Crystal & Case & Method & Remark & Log10 of the rate constant of the reaction from the adsorbed state in s⁻¹ (250 °C) \\
\hline
amorphous HfO2 with 6.7×10¹⁴ OH/cm² & reaction HfCl4 → HfCl3* + Cl* at a full inhibitor layer of dichlorodimethylsilane (bound by SiMe2Cl2 + H* → SiC2H6Cl* + HCl; 3.3 per nm²), less one molecule per cell,, 1.19 nm² slab cell, gas phase at 10 Pa & transition-state theory on HSE06-D3(BJ)//r²SCAN+rVV10 & not checked against measurements; an unconfirmed saddle; one patch of a glass that a learned potential made; with estimated vibrations & 2.4 \\